Computed values

| formula | space group | system | theory | remark | result | measured |
|---|---|---|---|---|---|---|
| FeCo | Pm3̄m | using the TiCo cell parameters | PW91 | - | highest spin magnetic moment among all atomic sites 2.915 μ_B | unstrained FeCo (Pm-3m): ordered moment 2.9 μB (for Fe) |
| ordered Cd₀.₆₂₅Zn₀.₃₇₅S₀.₈₇₅Se₀.₁₂₅ | R3m | - | LAK | - | effective mass of electrons 0.18 mₑ | - |
| AlP | R-3m | on the lattice of GaP | PET-OMat-S+D3(BJ) (machine-learned potential) | - | bulk modulus B0 86 GPa | unstrained AlP (F-43m): bulk modulus 95 GPa |
| RuRhCo₂Al₄ | Pmm2 | uniaxial strain ε = +1.6% along [010] | PET-OMat-S (machine-learned potential) | - | V/N 13 Å³ per atom | - |
| InGaNAs | Pmm2 | - | LDA | doubtful: it includes the strain energy of another functional's geometry | formation energy per atom -0.1 eV atom⁻¹ | - |
| Bi2Te3 | - | sheet | PET-OMat-S (machine-learned potential) | - | formation energy per atom -0.2 eV atom⁻¹ | - |
| Ta₂O₅ | Cmmm | input structure: Cmmm, No. 65 | r2SCAN | - | calculated E_gap 2.6 eV | Ta2O5 (phase not stated): band gap 3.9 eV |
| ordered Mg₀.₅Zn₀.₅F₂ | Cmmm | -1.5% equibiaxial strain in (001) | LDA | - | strain energy Es 3.188 meV atom⁻¹ | - |
| Mg₄YMn | Cmcm | - | PBE | - | net magnetization 0.5 Bohr magnetons per atom | - |
| Fe₃Mn₂Ni | P4/mmm | - | WC | - | density of states N(E) averaged over approximately EF ± 0.2 eV 1.477 states/eV per atom; spin polarization near the Fermi level -2.83 %; highest spin magnetic moment among all atomic sites 2.072 μ_B | - |
| Janus SnSSe | P3m1 | +1.2% uniaxial strain along [11-20] | PBE+D3(BJ) | doubtful | average high-frequency dielectric constant 10.38; long-wavelength index of refraction (isotropic average) 3.222 | - |
| Sc3AlB2N6 | Cm | - | r2SCAN | - | calculated lowest direct bandgap 2.602 eV | - |
| In₂GaP₃ | P3m1 | - | PET-OMat-S (machine-learned potential) | - | V/N 25 Å³ per atom | - |
| BiGa₂N₃ | P3m1 | - | r2SCAN | doubtful: the gap is so narrow that the bands may be crossed or inverted | calculated E_gap 0.1 eV | - |
| InAsO4 | P3121 | +2.4% biaxial strain in the (0001) plane, other dimensions held | PBEsol | - | calculated E_gap 2.4 eV | - |
| InAl3O6 | R-3 | - | MACE-MPA-0+D3(BJ) (machine-learned potential) | - | formation energy per atom -2.8 eV atom⁻¹ | - |